{"formula": "Nb3Cu", "sg": "Cmmm", "xc": "DFT (LDA)", "softest optical mode frequency at q = 0 (negative if unstable) [cm⁻¹]": 89.86}
{"formula": "ordered Hf0.75Zr0.25O2", "sg": "P-43m", "xc": "hybrid DFT (HSE06)", "calculated Eg [eV]": 5.96}
{"formula": "MgRuO4", "sg": "P2/c", "xc": "DFT (r2SCAN)", "calculated Eg [eV]": 0.00}
{"formula": "YPt2NiB", "sg": "P4/mmm", "xc": "r2SCAN+rVV10", "average volume per atom [Å3/atom]": 14.8}